First-principles data

Crystal & Space group & Case & Theory & Remark & Ionization energy [eV] \\
\hline
(100) AlAs$_4$In$_4$P surface & I$\bar{4}$m2 & film thickness 4.2 Å & HISS & - & 5.85 \\
(010) Hg$_2$S$_2$Te$_3$Zn$_3$ surface & Imm2 & film thickness 4.2 Å & HSE06 & - & 5.13 \\
(11$\bar{2}$0) Na$_2$O$_2$Sr surface & P$\bar{3}$m1 & film thickness 7.5 Å & r2SCAN+D3(BJ)-ATM & - & 3.66 \\
(010) Bi$_2$ClInS$_4$ surface & C2/m & film thickness 9.7 Å & HSE06 & - & 6.29 \\
(010) I$_5$Na$_4$Tl surface & Immm & film thickness 13.2 Å & r2SCAN+rVV10 & - & 5.74 \\
In4AlP2Sb3 & Imm2 & (010) surface, 8.8 Å film & HISS+SOC & - & 5.01 \\
(100) Cd$_3$S$_3$Te$_2$Zn$_2$ surface & I$\bar{4}$m2 & film thickness 6.3 Å & LDA & - & 5.34 \\
GeSSe$_3$Sn & P2$_1$/m & free-standing 2D crystal, 2L & r2SCAN+D3(BJ) & - & 6.12 \\
(11$\bar{2}$0) Cd$_3$MgSe$_3$Te surface & P3m1 & film thickness 8.7 Å & PBEsol & - & 5.70 \\
Ge5Si & C2/m & (100) surface, 11.9 Å film, hydrogen-capped & LDA & - & 4.42 \\
(010) MgO$_5$Zn$_4$ surface & Immm & film thickness 6.4 Å & BLYP & - & 4.81 \\
(010) GaN$_4$Sc$_3$ surface & C2/m & film thickness 4.7 Å & r2SCAN+rVV10+SOC & - & 3.78 \\
(100) AgLaSe$_3$Sr surface & P2$_1$/m & film thickness 7.6 Å & HISS+SOC & - & 5.58 \\
Bi$_2$Se$_2$Te & - & sulfur substitutional on selenium (3-fold site) in a sheet, x_S = 25% & rMGGAC & doubtful & 5.80 \\
(100) C$_2$NbSi surface & Pmn2$_1$ & film thickness 6.3 Å & r2SCAN & - & 4.29 \\
(110) HgSSeZn surface & P222$_1$ & film thickness 4.1 Å & r2SCAN & - & 5.97 \\
F$_8$MgSb$_2$ & C2/m & free-standing 2D crystal, 2L & SCAN & - & 7.07 \\
O$_8$P$_2$W & - & silicon substitutional on phosphorus in a sheet, site fraction 1/6 & PBEsol & doubtful & 9.19 \\
(11$\bar{2}$0) AlAsGaSb surface & R3m & film thickness 8.4 Å & r2SCAN & - & 5.14 \\
(100) CaO$_2$ surface & Pna2$_1$ & film thickness 7.0 Å & PBEsol+D3(BJ) & - & 4.01 \\
orthorhombic P$_2$Si & Pnma & free-standing 2D crystal, 2L & LDA & - & 5.84 \\
(11$\bar{2}$0) Pd$_2$Se$_6$Te surface & P$\bar{3}$1m & film thickness 10.1 Å & HSE12s & - & 5.43 \\
(110) AgBiSr$_2$ surface & Fm$\bar{3}$m & film thickness 5.6 Å & r2SCAN & - & 2.94 \\
BrTl & Cmcm & free-standing 2D crystal, 2L & TM & - & 5.19 \\
Ca5MgS6 & C2/m & (010) surface, 17.7 Å film & PBEsol & - & 4.36 \\
Ga2Al3N5 & I4/mmm & (110) surface, 8.2 Å film & r2SCAN & - & 4.67 \\
CaCl$_6$Mn & C2 & free-standing 2D crystal, 2L & HSE06 & - & 8.75 \\
(010) GaInPSb surface & Cm & film thickness 4.2 Å & HSE06 & - & 5.52 \\
LaTl5S4 & C2/m & (110) surface, 8.1 Å film & r2SCAN & - & 5.18 \\
(11$\bar{2}$0) BeHgS$_2$ surface & R3m & film thickness 5.6 Å & r2SCAN+D4 & - & 6.15 \\
(110) F$_4$LiMn surface & P2$_1$/c & film thickness 8.5 Å & PBEsol & - & 6.45 \\
(100) Sb$_2$Sr$_2$Zn surface & Cmc2$_1$ & film thickness 6.9 Å & r2SCAN & - & 3.86 \\